MACE-MPA-0 (machine-learned potential) run on Ga2Al2PSb3 [P-4m2] finished: Voigt–Reuss–Hill shear modulus = 28.31 GPa, Young's modulus (Voigt–Reuss–Hill average) = 73.09 GPa, elastic stiffness coefficient c11 = 97.55 GPa, elastic stiffness coefficient c12 = 25.37 GPa, elastic stiffness coefficient c13 = 47.83 GPa, elastic stiffness coefficient c33 = 88.00 GPa
PBE run on trigonal SnGe₄Si [P3m1, no. 156] (remark: doubtful) finished: Voigt–Reuss–Hill shear modulus = 22.50 GPa, Young's modulus (Voigt–Reuss–Hill average) = 59.66 GPa, elastic stiffness coefficient c11 = 86.82 GPa, elastic stiffness coefficient c12 = 58.66 GPa, elastic stiffness coefficient c13 = 23.59 GPa, elastic stiffness coefficient c33 = 128.2 GPa
PET-OMAD-S+D3(BJ) (machine-learned potential) run on rhombohedral SbBiSe₂Te [R3m, no. 160] finished: Voigt–Reuss–Hill shear modulus = 29.94 GPa, Young's modulus (Voigt–Reuss–Hill average) = 75.83 GPa, elastic stiffness coefficient c11 = 91.46 GPa, elastic stiffness coefficient c12 = 31.97 GPa, elastic stiffness coefficient c13 = 39.99 GPa, elastic stiffness coefficient c33 = 80.52 GPa
PET-MAD-S 1.6 (machine-learned potential) run on tetragonal Zn₂BNbAs₄ [I-4, no. 82] finished: Voigt–Reuss–Hill shear modulus = 26.45 GPa, Young's modulus (Voigt–Reuss–Hill average) = 71.13 GPa, elastic stiffness coefficient c11 = 95.51 GPa, elastic stiffness coefficient c12 = 60.43 GPa, elastic stiffness coefficient c13 = 65.69 GPa, elastic stiffness coefficient c33 = 119.3 GPa
EAM (force field) run on rhombohedral Co₃PtNi₃ [R3m, no. 160] finished: Voigt–Reuss–Hill shear modulus = 63.01 GPa, Young's modulus (Voigt–Reuss–Hill average) = 169.3 GPa, elastic stiffness coefficient c11 = 285.6 GPa, elastic stiffness coefficient c12 = 139.6 GPa, elastic stiffness coefficient c13 = 117.8 GPa, elastic stiffness coefficient c33 = 298.9 GPa
PET-OMat-S (machine-learned potential) run on HfTa2TiSi4 [Pmmm] finished: Voigt–Reuss–Hill shear modulus = 58.39 GPa, Young's modulus (Voigt–Reuss–Hill average) = 155.3 GPa
SevenNet-l3i5 (machine-learned potential) run on cubic CoNiAl [F-43m, no. 216] finished: Voigt–Reuss–Hill shear modulus = 29.11 GPa, Young's modulus (Voigt–Reuss–Hill average) = 81.69 GPa, elastic stiffness coefficient c11 = 182.4 GPa, elastic stiffness coefficient c12 = 119.7 GPa, elastic stiffness coefficient c44 = 27.72 GPa, Poisson's ratio (Hill) = 0.403
MACE-MPA-0 (machine-learned potential) run on orthorhombic RuNi₂Cu [Cmmm, no. 65] finished: Voigt–Reuss–Hill shear modulus = 95.82 GPa, Young's modulus (Voigt–Reuss–Hill average) = 249.4 GPa, Poisson's ratio (Hill) = 0.302, longitudinal sound velocity vl (polycrystalline) = 5.901 km s⁻¹, transverse elastic wave velocity in the polycrystal = 3.145 km s⁻¹, Debye temperature (elastic) = 455.8 K